Simulation summary

| Formula | Symmetry | System | Functional | Result |
|---|---|---|---|---|
| Rh5PtAl6 | Cmmm, #65 | - | DFT-PBEsol | formation energy per atom -1.06 eV per atom |
| RbGaHf2O6 | P4/mmm, #123 | - | DFT-PBEsol | formation energy per atom -2.73 eV per atom |
| Li2CaPbCl6 | R3, #146 | -1.5% axial strain in the [0001] direction | hybrid DFT (HSE06) | calculated energy band gap 5.21 eV |
| Pb3Cd2S5 | I4/mmm, #139 | under biaxial strain of +1.5% in the (100) plane | r²SCAN+rVV10 | atomic volume 24.3 Å3/atom |
| WCo3CuAl3 | P4mm | - | PBEsol+DMFT | calculated energy band gap 0.00 eV |
| Ag3HfF7 | Cm | +1.2% uniaxial strain along [100] | hybrid DFT (HSE06) | calculated lowest direct bandgap 3.490 eV |
| CaCoF5 | C2/m, #12 | under biaxial strain of -3% in the (001) plane | DFT (r2SCAN) | unit-cell edge length a 7.335 angstrom; cell length b 8.156 angstrom; c-axis length 7.334 angstrom; mass density 3.351 g/cc; mean nearest-neighbor separation 1.920 angstrom; shortest bond length from Co to its first coordination sphere 1.840 angstrom |
| MoNi3 | Pm-3n, #223 | - | DFT-PBEsol | Hill shear modulus 42.21 GPa; E_VRH 120.0 GPa; ΔE relative to Pmmn 67.72 meV/atom; Hill-averaged Poisson ratio 0.421 |